Calculated properties

r2SCAN meta-GGA gives rhombohedral Ta3N (R-3c) a formation energy of -0.72 eV/atom.
r2SCAN meta-GGA predicts that triclinic BP7O10N6 (P1) has a formation energy of -1.57 eV/atom.
rev-vdW-DF2 predicts that Pd3TeSe3 (R3m) has a formation energy of -0.27 eV/atom.
r2SCAN+rVV10 predicts that tetragonal Ca3Hg2Se3 (P4/mmm) has a formation energy of -1.71 eV/atom.
r2SCAN meta-GGA gives hexagonal perovskite Ba5Ta4O15 a formation energy of -3.31 eV/atom.
rev-vdW-DF2 predicts that rhombohedral MgAs2I2 (R-3m) has a formation energy of -0.55 eV/atom.
r2SCAN meta-GGA predicts that Ba4Hf3TaO12 (Im-3m) has a formation energy of -3.51 eV/atom.
r2SCAN+U predicts that triclinic Ag2Ni3(TeO6)(TeO3) (P1) has a formation energy of -0.99 eV/atom.
r2SCAN+rVV10 gives ThRhPd2 (Pmma) (no spin) a formation energy of -0.91 eV/atom.
r2SCAN meta-GGA predicts that orthorhombic LiY2Mg2AlB12 (Pmm2) has a formation energy of -0.41 eV/atom.
r2SCAN meta-GGA predicts that Mg3Ta4ReAu4 (P4/mmm) has a formation energy of -0.37 eV/atom.
r2SCAN meta-GGA gives monoclinic Ag2AuGe2Si3P6 (Cm) a formation energy of -0.03 eV/atom.
r2SCAN meta-GGA gives tetragonal Ta2ReAu3 (P4/nmm) a formation energy of -0.13 eV/atom.
HSE06 hybrid DFT gives stannite Cu2CdSiTe4 (I-42m) a formation energy of -0.31 eV/atom.
r2SCAN meta-GGA gives orthorhombic Ta5W2Mo2B2 (Cmmm) a formation energy of -0.40 eV/atom.
DFT (PBEsol) gives rock-salt ZrC (Fm-3m) a formation energy of -0.92 eV/atom. As measured, it has a formation enthalpy of -47.7 kcal/mol, or -1.03 eV/atom (cubic).